DFT results

NaPdCdGa2 [P4/nmm, No. 129], fixed SrPdCdGa2 cell | PBEsol (remark: doubtful: the k-mesh, or the interpolation on it, may be too coarse) | average DOS within approximately ±0.2 eV of the Fermi level: 0.407 states/eV per atom
Ga2Al2N3As [P3m1], -2% uniaxial strain along [11-20] | PBE | mean lateral strain ε_lat: 0.491 %